Compound; Space group; System; Theory; Remark; E_surf [J/m²]
cubic Y3InC; Pm-3m, cubic; (210) surface; r²SCAN; -; 1.56
L10 MnIr; -; (101) surface; r²SCAN; -; 2.39
orthorhombic CeCo2GeC; Cmcm, orthorhombic; (112) surface; r²SCAN; -; 1.40
CuHg2GaSe4; I-4; (102) surface; r²SCAN; -; 0.31
Zr5Pb2C3; R-3m; (0001) surface; r²SCAN; -; 1.57
monoclinic Li3TaO4; P2/c, monoclinic; (001) surface; r²SCAN; -; 0.97
tetragonal SrZn3Ga; I-4m2, tetragonal; (112) surface; r²SCAN; -; 0.81
orthorhombic Sc3CuSi2; Pnma, orthorhombic; (001) surface; r²SCAN+rVV10; -; 1.67
tetragonal TiRh4Be3; P4/mmm, tetragonal; (111) surface; r²SCAN; -; 2.57
orthorhombic CeRu2CP; Cmcm, orthorhombic; (111) surface; r²SCAN; -; 1.74
ZnAlSbS; R3m; (01-18) surface; r²SCAN+rVV10; -; 0.61
tetragonal Nb7RhGa24; P4/mmm, tetragonal; (110) surface; r²SCAN; -; 1.31
hexagonal Zr6FeAl2; P-62m, hexagonal; (11-21) surface, without spin polarization; PBEsol; -; 1.84
GdPdPb; P-62m; (20-21) surface; r²SCAN; -; 0.98
rhombohedral Hf5Ga2C3; R-3m, rhombohedral; (01-15) surface; r²SCAN; -; 2.20
B2 MnNi; Pm-3m, cubic; (110) surface; r²SCAN; -; 2.03
orthorhombic CaPbSnO3; Pnma, orthorhombic; (001) surface; r²SCAN; -; 0.45
rhombohedral ErZr2Fe9; R-3m, rhombohedral; (02-21) surface; r²SCAN; -; 2.20
Th3GeO8; I-42m; (103) surface; r²SCAN; -; 1.26
orthorhombic V5SiC2; Immm, orthorhombic; (001) surface; r²SCAN; -; 2.35
orthorhombic Ac3InSe6; Cmc21, orthorhombic; (221) surface; r²SCAN+rVV10; -; 0.60
triclinic Ag16Cu8OsO4(PO4)7; P1, triclinic; (111) surface; r²SCAN; -; 0.44
monoclinic FeGa7Al24N32; Cm, monoclinic; (100) surface; r²SCAN; -; 2.16
tetragonal CaZr3N4; I4/mmm, tetragonal; (100) surface; r²SCAN+rVV10; -; 1.51
La4PtO8; C2/m; (111) surface; r²SCAN+U+rVV10; -; 1.05
monoclinic Bi2In4S9; P21/m, monoclinic; (201) surface; r²SCAN+rVV10; perhaps lowered by a distortion; 0.53
cubic TiTaRe2; Fm-3m, cubic; (331) surface; r²SCAN; -; 3.50
monoclinic BiMg2O4; C2/m, monoclinic; (110) surface; r²SCAN; -; 0.40
orthorhombic SrSiN2; Cmce, orthorhombic; (010) surface; r²SCAN; -; 0.68
hexagonal FeWN2; P63/mmc, hexagonal; (10-10) surface; r²SCAN; -; 2.60
orthorhombic ErNiIr; Imma, orthorhombic; (110) surface, without spin polarization; r²SCAN; -; 1.95
Pd5Se2; C2/c; (100) surface; r²SCAN; -; 0.64